Formula  Symmetry  Functional  Heat of formation [eV per atom]
ordered K₁.₅Na₀.₅Se  P4̄m2, No. 115  DFT-HSE06  -1.16
Cu2Ga2SeTe3  C2  DFT-HSE06  -0.47
TaMoRu3Ir3  P-6m2  rev-vdW-DF2  -0.36
InGa3Sb4  P-4m2  MS2  -0.10